Computed values

formula & case & functional & remark & per-cell reduction in infrared intensity I_IR, from peak height as a single-line equivalent [km/mol] \\
\hline
low-cristobalite SiO₂(101) (single-silanol coverage: 4.9 nm⁻²) & loss peak (mostly the symmetric C-H stretch of CH3 bonded to Si) in the infrared difference spectrum (after less before, reacting groups only, field normal to the surface, 20 cm-1 line width) of the step O-SiMe3* + SiCl4 → O-SiCl3* + SiMe3Cl (earlier: SiMe3(NMe2) binds at O-H and loses NMe2 as HNMe2), 1.6 nm² surface cell & r²SCAN+rVV10 & not checked against measurements; the product may have lower forms & 2.1 \\